Simulation summary

DD-PBE0 on HSE06 geometries run on zinc(II) oxide, O-site N paired with O-site S (NO–SO), charge +2, spin 1/2, about C1 symmetry, nucleus: Zn with 3 O at 1.95 to 1.97 Å and 1 N at 2.05 Å, 2.05 Å from the atom with the most spin finished: quadrupole coupling constant of ⁶⁷Zn = 15.0 MHz, integrated spin magnetization in the atom's Voronoi volume = 0.005 electrons